We ran transition-state theory on rev-vdW-DF2//r2SCAN+rVV10 on the reaction SiH2Cl2(g) → SiH2Cl* + Cl* (dissociative adsorption) at two top atoms that surface each other across a trough (bare Si and bare Si) on H-terminated Si(110) except at the reaction site (periodic surface cell, 1.25 nm²) (remark: r2SCAN+rVV10 missed its lab check on barriers; a lower path may exist) and found that its decadic logarithm of the rate per available site in 1/s, from the gas phase over the barrier, at 1 Torr and 400 °C is 2.0, its decadic logarithm of the rate per available site in 1/s, from the gas phase over the barrier, at 1 Torr and 600 °C is 2.0, its decadic logarithm of the rate per available site in 1/s, from the gas phase over the barrier, at 1 Torr and 800 °C is 2.0, its decadic logarithm of the rate per available site in 1/s, from the gas phase over the barrier, at 1 Torr and 1000 °C is 2.0, its log k (base 10, s⁻¹) referenced to the adsorbed state, T = 400 °C is 10.5 and its log k (base 10, s⁻¹) referenced to the adsorbed state, T = 600 °C is 10.7.
When the etch step (*O)2SiCl2 + HF(g) → (*O)SiCl2F + *OH (HF breaking the Si-O back bond; once the site has reacted with 1 HCl) on amorphous SiO2 with 4.1 OH per nm² (at the Si that starts bonded to O at 1.60, O at 1.61, Cl at 2.02 and Cl at 2.04 Å, whose 1.61 Å bond breaks, 1.45 nm² cell) is calculated with transition-state theory on rev-vdW-DF2//r2SCAN+rVV10 (remark: r2SCAN+rVV10 missed its lab check on barriers; one patch of a glass that a learned potential made; one site of one small amorphous model; the surface is metastable, as it has a lower form), the log base 10 of the number of barrier crossings per second per open site from the gas at 250 °C and 1 Torr is -4.3, the log base 10 of the number of barrier crossings per second per open site from the gas at 600 °C and 1 Torr is -1.6, the decadic logarithm of the barrier-crossing rate constant in s⁻¹ from the adsorbed state at 25 °C is -9.2, the decadic logarithm of the barrier-crossing rate constant in s⁻¹ from the adsorbed state at 250 °C is -0.1 and the decadic logarithm of the barrier-crossing rate constant in s⁻¹ from the adsorbed state at 600 °C is 4.8.
When the reaction SiH2Cl2(g) → SiH2Cl* + Cl* (dissociative adsorption) at the two atoms of one dimer (bare Si and bare Si) on H-passivated Si(001)-2×1, except at the reaction site, with a single subsurface Ge atom just below that site (periodic surface cell, 2.36 nm²) is calculated with transition-state theory on HSE06-D3(BJ)//r2SCAN+rVV10 (remark: r2SCAN+rVV10 missed its lab check on barriers), the decadic logarithm of the rate per available site in 1/s, from the gas phase over the barrier, at 1 Torr and 400 °C is 4.3, the decadic logarithm of the rate per available site in 1/s, from the gas phase over the barrier, at 1 Torr and 600 °C is 3.7, the decadic logarithm of the rate per available site in 1/s, from the gas phase over the barrier, at 1 Torr and 800 °C is 3.3 and the decadic logarithm of the rate per available site in 1/s, from the gas phase over the barrier, at 1 Torr and 1000 °C is 3.1.